First-principles data

compound, space group, method, γ [mJ/(mol K²)]
C15 CaRh2, -, PBEsol with the coupling to phonons, 24.53
rhombohedral Ir3S8, "R-3, #148", PBEsol with the coupling to phonons, 11.86
cubic LiRu2Si, "Fm-3m, #225", PBEsol with the coupling to phonons, 14.32
cubic TiCu5, "F-43m, #216", PBEsol with the coupling to phonons, 28.53
orthorhombic Nb4V2Si5, "Ibam, #72", PBEsol with the coupling to phonons, 26.54
rhombohedral Ca3LaIn4, "R-3m, #166", PBEsol with the coupling to phonons, 16.88
rhombohedral Y3Pd2, "R-3, #148", PBEsol with the coupling to phonons, 20.33
orthorhombic TmZr2Sn, "Cmcm, #63", PBEsol with the coupling to phonons, 6.43